With DFT (r2SCAN), we obtain for an O atom (bonded to 1 In, 1 Ga and 1 Zn; 3.84 Å from the defect) at interstitial H (charge -1; as a hydroxyl; nearest metals Ga at 2.4 Å, Ga at 2.5 Å, Ga at 2.7 Å, In at 2.8 Å and Ga at 2.9 Å) in InGaZnO<sub>4</sub> (amorphous) (remark: such values missed their lab check; a learned potential made the glass; it may ionize in a larger cell; metals trap two of the electrons, and in HSE06 such forms are almost never as stable as charge +1) a C_Q(¹⁷O) of 4.12 MHz and an EFG asymmetry parameter η of 0.61.